Q: What does r2SCANh give for Mg$_{2}$CdHgZn$_{2}$Te$_{6}$ (P2, no. 3) (remark: doubtful: it includes the strain energy of another functional's geometry)?
A: The mixing enthalpy with respect to P2 MgCdZnTe$_{3}$ and P2 MgHgZnTe$_{3}$ is -0.144 meV/atom.